First-principles data

At the r²SCAN level, the recoil ejection of ZnCl from the surface of initially bare wurtzite ZnO(10-10), then modified (O replaced by 2 Cl: 0.7 per nm²) (kick along the outward normal to the group ZnCl as a whole with ligands that it shared with its neighbours, which has 2 Zn-O, 1 Zn-Cl and 1 Cl-Zn bonds to the surface and whose Zn lies 1.71 Å below the highest atom, 1.34 nm² cell at 0 K) shows a mean length of its Zn–O bonds with the surface prior to the kick of 1.96 Å, a d(Zn–Cl) for the bond to the surface before the kick of 2.48 Å, a d(Cl–Zn) for the bond to the surface before the kick of 2.41 Å, an initial Zn-Cl bond length within the group of 2.30 Å, a Σq_Bader of the group before the kick of 0.65 e and a Bader effective charge of the struck zinc atom before momentum transfer of 1.24 e.

According to r²SCAN, Al on Si's site next to Cl on C's site in 4H-SiC in P63mc (4H polytype, charge +2, on the Si site with 4 C at 1.88 to 1.89 Å and the C site with 4 Si at 1.89 Å, atom: Cl with 3 Si at 2.27 Å and 1 Al at 2.38 Å, part of the defect) has a net Bader charge on Cl in the ground state of -0.95 e.

At the ωB97M-V//ωB97X-D3(BJ) level, the encounter complex for gas-phase conversion of AlH(C₂H₅)(CH₃) and Zn(C₂H₅)₂ into AlH(C₂H₅)₂ and Zn(C₂H₅)(CH₃) by ligand exchange (S = 0) (remark: not checked against measurements) shows a ΔH(298 K) relative to separated reactants of -90.7 kJ mol⁻¹.

At the r2SCAN+rVV10 level, the band of the Hf-N stretch of N bonded to two C and Hf (mixed with the N-C stretch of CH2 bonded to C and N; the lower in wavenumber of 2 such; one mode per cell) at the reacting site after the step Ge-H* + Hf(NEtMe)4 → Ge-Hf(NEtMe)3* + HNEtMe on H/Ge(100)-(2×1) at 1 ML coverage (one H on each dimerized Ge) (A_cell = 1.3 nm²) (remark: the product may have lower forms) shows a harmonic normal-mode frequency of 512 1/cm and a vibrational wavenumber in the harmonic approximation with hydrogen exchanged for deuterium of 461 1/cm.